Calculated properties

Formula  Space group  System  Method  Remark  Result
the reaction CH2* → CH* + H* on Rh(100)  -  -  RPBE//rev-vdW-DF2  -  reaction barrier measured from the adsorbed reactant 0.03 eV
Al1 Ir1  Pm-3m  cleavage along the (111) plane, with a stepped cut in a cell of 4.23 × 7.33 Å  r2SCAN+rVV10 on r2SCAN geometries  not checked against measurements; r2SCAN probably overstates the clean faces' magnetism  relaxed work of separation W_sep for the lowest-energy structure found with r2SCAN (both surfaces combined) 5.60 J/m^2
adsorbate-free Mo (110) facet  -  C atom (in CH3Al; bonded to 3 H and Al) of reacted AlMeCl2 (split into CH3Al (on Mo) and 2 × Cl (on Mo)), coverage 0.89 per nm²  RPBE ΔSCF on r2SCAN+rVV10 geometries  not checked against measurements; other products may be lower; a charge-transfer final state, so the main line may lie higher  core-level C 1s binding-energy shift (relative to C bonded to 3 H and Al in gaseous AlMeCl2, after adding the adsorbate-free surface's work function) -2.44 eV
Hf1 O4 Zr1  Pc  La(Hf)-Sc(Hf), polar orthorhombic phase, Hf and Zr in alternate (001) planes, charge -1, spin 1/2, about C1 symmetry, nucleus: Zr with 7 O at 2.03 to 2.30 Å, 3.96 Å from the atom with the most spin  DD-PBE0 on HSE06 geometries  this charge is never the stable one  e²qQ/h (⁹¹Zr) 23.8 MHz; N↑ − N↓ in the atom's Voronoi cell 0.009 electrons
SiMe3(NMe2) adsorbed on amorphous Si3N4 with 4.3 F and 4.3 NH per nm²  -  coverage 0.86 per nm², intact  r2SCAN+rVV10  not checked against measurements; one small patch, and a learned potential made the glass; the surface is metastable, as it has a lower form  electronic adsorption energy ΔE_ads, exothermic negative -0.76 eV
Al3 Ni2  P-3m1  vacancy-mediated migration of palladium, on Al's site, paired with a vacancy of Al  PBEsol on r2SCAN geometries  not checked against measurements; the host rearranges differently round the pair and the lone vacancy; in the lowest pair an atom of Ni has filled the Al vacancy and left its own site empty  solute–vacancy binding enthalpy at 0 K (positive when the pair is bound) 0.51 eV
m-ZrO2  -  Mg(Zr)-N(O), charge 0, spin 1/2, on the O site with 3 Zr at a mean 2.09 Å, about C1 symmetry, nucleus: Zr with 7 O at 2.06 to 2.28 Å, 3.02 Å from the atom with the most spin  HSE06  -  e²qQ/h (⁹¹Zr) 34.4 MHz; asymmetry parameter of the electric-field-gradient (EFG) tensor 0.43; N↑ − N↓ in the atom's Voronoi cell 0.008 electrons; integrated s spin density inside the atomic PAW sphere 0.003 electrons; p-orbital spin population in the atom's PAW sphere 0.001 electrons; atomic d spin population ρ_d (PAW sphere) 0.005 electrons
amorphous In-Ga mixed oxide with a molar In-to-Ga ratio of 1:2  -  In atom (bonded to 5 O; 3.82 Å from the defect) at an O vacancy holding one H (charge +1; as H on metal; the missing O was bonded to 3 In and 1 Ga; nearest metals Ga at 1.9 Å, In at 2.1 Å, In at 2.3 Å, In at 2.7 Å and In at 3.6 Å)  HSE06 on r2SCAN geometries  such values missed their lab check, which had only other elements; a learned potential made the glass  ¹¹⁵In nuclear quadrupole coupling constant (C_Q) -67 MHz
GaN(0001) at θ(Cl) = 0.75 ML with respect to top-layer Ga  -  ligand transfer Cl* + HCOOH → HCOO* + HCl, which hands HCOO to a top Ga atom (originally bonded to 3 N and 2 Cl), 1.05 nm² cell  transition-state theory on ωB97M-V//r2SCAN+rVV10  r2SCAN+rVV10 missed its lab check on barriers; a higher saddle may lie on the way; the polar slab has an unscreened field  base-10 logarithm of the forward rate per unoccupied site in s⁻¹, from the gas at 1 Torr, 150 °C -5.8; base-10 logarithm of the forward rate per unoccupied site in s⁻¹, from the gas at 1 Torr, 250 °C -4.6; base-10 logarithm of the forward rate per unoccupied site in s⁻¹, from the gas at 1 Torr, 350 °C -3.8; log10 of the first-order rate constant in s⁻¹ for reaction of the adsorbed reactant at 150 °C -2.0; log10 of the first-order rate constant in s⁻¹ for reaction of the adsorbed reactant at 250 °C 0.9; log10 of the first-order rate constant in s⁻¹ for reaction of the adsorbed reactant at 350 °C 2.9
amorphous SiO2 of low density  -  reaction Si-O + NH3 → Si-NH2 + H-O of one molecule with one Si-O bond, at one 1.63 Å bond picked as typical, with the attacked Si bonded to 4 O, and the leaving O to 2 Si at an angle of 136° to the bond  r2SCAN+rVV10  the glass is a bond-switching model  zero-point shift in the energy of the molecular precursor state at the bond (free gas and empty glass as reference) 0.15 eV; transition-state ΔZPE with respect to the free molecule and the bare glass 0.08 eV; ZPVE contribution to the reaction energy ΔE_r (w.r.t. the gas-phase reactant and guest-free glass) 0.09 eV
Os  P6_3/mmc  in shear on (0001) along [1-100], other stresses relaxed  r2SCAN  this method missed its lab check  theoretical shear strength at the first true-stress peak 24.9 GPa; ratio of ideal shear strength to shear modulus 0.090
tetragonal GeO2  -  vanadium at an interstitial site, in the lowest form on its migration path  PBEsol  the supercell may bias an open shell's anisotropy; not checked against measurements  lowest of the three principal elastic dipole components, charge +2, Fermi level pinned to the VBM (positive = lattice dilation) 16.5 eV; second-largest principal value of the elastic dipole tensor P_ij at q = +2 with the Fermi level at the valence band edge (positive sign for expansion) 19.7 eV; most positive principal value of the elastic dipole tensor for charge state +2, Fermi level pinned at the VBM (positive for an expansive defect) 37.5 eV
SiH2Cl2/GaAs(100)-(2×2), As dimers with one H apiece  -  coverage 0.78 per nm², intact  HSE06-D3//r2SCAN+rVV10  not checked against measurements  electronic adsorption energy ΔE_ads, exothermic negative -0.58 eV
H-terminated Ge(100)-(2×1) (one H per dimer atom)  -  surface Ge atom (bonded to H and 2 Ge, and to Ga of the adsorbate; 0.2 Å above the adsorbate-free surface's top heavy atom) beside reacted GaMe3 (split into C2H6Ga (on Ge) and CH3 (on Ge)), coverage 0.78 per nm²  r2SCAN+rVV10  other products may be lower  r(Ge-H) 1.56 Å; internuclear distance of the germanium-germanium bond 2.45 Å; distance from surface Ge to the bonded Ga atom of the adsorbate 2.44 Å
W_Si near the SiO2/Si3N4 interface  -  1.2 Å into the amorphous SiO2 from interface 2, at a site bonded to 1 N + 3 O, Fermi level at the VBM of amorphous Si3N4, against bcc W and Si  r2SCAN  one site in one model; includes a wider rearrangement of the stack; not checked against measurements  ΔE_f, charge state -1 7.12 eV
In2O3 (amorphous)  -  O atom (bonded to 4 In; 2.72 Å from the defect) at interstitial H (charge +1; as a hydroxyl; nearest metals In at 2.5 Å, In at 2.6 Å, In at 2.7 Å, In at 2.8 Å and In at 3.0 Å)  r2SCAN  not checked against measurements; a learned potential made the glass; without the cell's charged background, about 0.2 eV higher per unit of positive charge; with the core hole its sign may differ  initial-state O 1s core-level shift (CLS) from the mean O binding energy in the defect-free film -0.22 eV; O 1s binding energy shift without final-state effects, relative to the same atom in the absence of the defect 0.05 eV
amorphous In-Ga-Zn-O (In:Ga:Zn = 3:1:2)  -  In atom (with a share of the trapped electrons; neighbours O at 2.12, 2.13, 2.14 and 2.29 Å; nearest metal Ga at 2.64 Å; 1.69 Å from the defect) at an O vacancy (charge 0; the missing O was bonded to 2 In, 1 Ga and 1 Zn; nearest metals In at 1.7 Å, Ga at 1.8 Å, In at 2.7 Å, Zn at 2.7 Å and Ga at 3.6 Å)  LAK ΔSCF on r2SCAN geometries  not checked against measurements; a learned potential made the glass  In 3d XPS binding energy shift vs. the mean over In atoms in the defect-free film -0.66 eV
gas-phase dissociative ionization e⁻ + BMe2(OCH2CF3) → BMe(OCH2CF3) + CH3⁺ + 2 e⁻  -  -  CCSD(T)//ωB97X-D3(BJ)  not checked against measurements  thermochemical reaction threshold ΔE(0 K) 14.21 eV
Si(100)-(2×1), with one Br on each dimer atom  -  one impact of a neutral 25 eV Ar atom, incident along the normal, aimed at a point 0.1 Å from the middle of the widest gap between the top atoms, on a line that passes 1.90 Å from Si 1.2 Å below the top and 0.15 Å from Si 2.5 Å below the top, slab at 0 K, depths below the host's highest atom, negative above it  r2SCAN molecular dynamics  the slab is thin for this impact; one trajectory, not a mean  projectile depth at 37.5 fs -1.12 Å; projectile depth at 43.6 fs -0.48 Å; projectile depth at 62.7 fs 1.15 Å; projectile depth at 75.9 fs 1.46 Å; projectile depth at 241.4 fs 2.56 Å; projectile depth at 400 fs 4.02 Å
amorphous In-Ga-Zn-O (In:Ga:Zn = 1:4:1)  -  Zn atom (bonded to 5 O; to 4 O without the defect; 2.73 Å from the defect) at interstitial H (charge -1; as a hydroxyl; nearest metals Ga at 2.5 Å, Zn at 2.5 Å, Ga at 2.5 Å, Ga at 2.5 Å and Ga at 2.7 Å)  r2SCAN  not checked against measurements; a learned potential made the glass; metals trap two of the electrons, and in HSE06 such forms are almost never as stable as charge +1; includes a lasting rearrangement of the glass; without the cell's charged background, about 0.2 eV higher per unit of positive charge; with the core hole its sign may differ  initial-state Zn 1s core-level shift (CLS) from the mean Zn binding energy in the defect-free film 0.02 eV; Zn 1s binding energy shift without final-state effects, relative to the same atom in the absence of the defect -0.05 eV
theta-Al2O3  -  Hf(Al)-V(Al), charge -1, spin 1/2, on the Al site with 4 O at a mean 1.77 Å and the Al site with 6 O at a mean 1.93 Å, about Cs symmetry, nucleus: Hf with 6 O at 1.98 to 2.17 Å, part of the defect, 6.58 Å from the atom with the most spin  PBEsol on HSE06 geometries  -  N↑ − N↓ in the atom's Voronoi cell 0.000 electrons
Ca/Zr co-doped SrTiO3 perovskite (4 Ca replacing Sr and 4 Zr replacing Ti per 8 f.u.)  -  one quasi-random cell, stress-free, space group P1, pseudocubic axes a ≤ b ≤ c  PBEsol on r2SCAN+rVV10 geometries  not checked against measurements  mean Born dynamical charge of oxygen in the a direction -2.91 e; site-averaged b-axis Born effective charge of oxygen -2.86 e; mean oxygen Born dynamical charge along c -2.85 e
monoclinic HfO2  P2_1/c  S(O)-Zr(Hf), in its lowest form at each charge  DD-r2SCAN  not checked against measurements  algebraically smallest eigenvalue of P_ij, the elastic dipole tensor, in the 0 charge state (positive if the crystal expands) -3.2 eV; intermediate eigenvalue of the elastic dipole tensor in charge state 0 (positive for lattice expansion) 8.6 eV; elastic dipole tensor, max. principal value (q = 0, > 0 for expansion) 24.3 eV
4H-SiC  P6_3mc  Sc(Si)-Si(C), 4H polytype, charge 0, spin 1/2, on the quasi-cubic site of C and the quasi-cubic site of Si, about C3v symmetry, nucleus: C with 4 Si at 1.86 to 1.89 Å, 3.18 Å from the atom with the most spin, mean of 6 alike  PBEsol on HSE06 geometries  -  isotropic ¹³C hyperfine coupling constant -0.94 MHz; dipolar ¹³C hyperfine coupling constant T (A∥ = a_iso + 2T) -0.24 MHz; N↑ − N↓ in the atom's Voronoi cell 0.001 electrons
C  Fd-3m  Co on C's site, charge +1, atom: C with 3 C at 1.51 Å and 1 Co at 1.74 Å, 1.7 Å from the defect  r2SCAN ΔSCF  such values missed their lab check; one k-point can split like atoms by about 0.3 eV; less sure, as charge may have moved towards the hole  C 1s binding energy shift with respect to the pristine bulk 0.11 eV; ΔE_B(C 1s) due to final-state effects (vs. the pristine host) -0.49 eV
nitrided SiO2 on 4H-SiC(11-20)  -  Si atom (bonded to 1 H at 1.49 Å and 4 O at 1.67 to 1.75 Å; bonded to the added H; 3.5 Å into the amorphous SiO2 from the interface) at interstitial H (charge -1; 3.5 Å into the amorphous SiO2 from the interface) in a stack  PBEsol ΔSCF on HSE06 geometries  atoms' shifts narrowly missed their lab check; one small model of the interface; the frozen core made Si's shifts 12% too large in test molecules; includes this model's interface dipole  Si 2p CLS vs. the mean BE inside defect-free 4H-SiC 0.55 eV; Si 2p initial-state shift with respect to the average binding energy in the interior of the 4H-SiC without the defect -0.75 eV; final-state contribution to the Si 2p core-level shift relative to the mean line inside defect-free 4H-SiC 1.30 eV
reaction HCl* → Cl* + H* on Ru/Si-terminated CsCl-type RuSi(110) precovered with 6.2 P per nm²  -  0.97 nm² cell  rev-vdW-DF2  not checked against measurements; the surface itself rearranges  ΔE_r (each adsorbed species calculated separately) -0.49 eV
amorphous Ga-Zn oxide (Ga:Zn = 1:1)  -  O atom (neighbours Ga at 1.87 Å (which has 4 O), Zn at 1.99 Å (4 O), Zn at 2.04 Å (4 O), Zn at 2.08 Å (4 O)), defect-free, quenched sample 8, 1 eV broadening, energy scale calibrated to ZnO's measured peak  r2SCAN with half a core hole  not checked against measurements; a learned potential made the glass  O K-edge σ_abs at peak 1 of 2 1.25 Mb; σ_abs at O K-edge peak 2 of 2 1.11 Mb
N1 Zr1  Fm-3m  substitutional W on the Zr site at the coherent (111) twin boundary with the mirror plane on the cation layer  r2SCAN  -  Bader charge of W at the site nearest the fault plane 1.25 e; d_NN(W), site closest to fault plane 2.27 Å; net atomic charge of W from Bader analysis, far from the fault 1.37 e; shortest bond length of W in the bulk-like region away from the fault 2.274 Å; relaxation volume far from the fault -4.4 Å^3
N on Si's site near the interface of pseudomorphic Si0.75Ge0.25 on Si(001)  -  0.3 Å into the Si0.75Ge0.25 from interface 1  r2SCAN  one site in one model; the same calculation in HSE06 missed its lab check  E(0/-1) − E_V, with E_V of Si0.75Ge0.25 0.34 eV
O interstitial near the amorphous HfO2/monolayer MoS2 interface  -  0.1 Å into the monolayer MoS2 from interface 1, bonded to 1 S at charge 0, bonded to 1 H + 1 Hf at charge -2  TASK  one site in one model; one charge is only metastable; the same calculation in HSE06 missed its lab check  E(0/-1) − E_v, 1L-MoS2 1.96 eV
O1 Zn1  P6_3mc  interstitial copper at an a-type threading edge dislocation (TED), Burgers vector 1/3⟨11-20⟩, line along [0001], glide plane (1-100), core structure: 8 ring, one defect per 10.4 Å of line  r2SCAN  this method missed its lab check in Si  dislocation binding energy for a Fermi level 0.18 eV above the valence band maximum, positive if attractive 1.74 eV; dislocation binding energy for a Fermi level 1.19 eV above the valence band maximum, positive if attractive 1.74 eV